[LDA] AlAg [R-3m]: electronic density of states near the Fermi level (within about 0.2 eV) = 0.323 states/eV per atom, mean Fermi velocity ⟨v_F⟩ = 10.10 10⁵ m/s